Computed values

transition-state theory on HSE06-D3(BJ) on r²SCAN+rVV10 geometries predicts that an isolated N atom on a free-standing pristine graphene sheet (remark: not checked against measurements; bonds of the sheet break open; the atom probably desorbs more easily than it passes; rough, by a factor of ten or more; no tunnelling) has a lg(k_cross/s⁻¹) for the barrier through the sheet (from the landing site, 25 °C) of -64.4 and a lg(k_cross/s⁻¹) for the barrier through the sheet (from the landing site, 400 °C) of -21.1.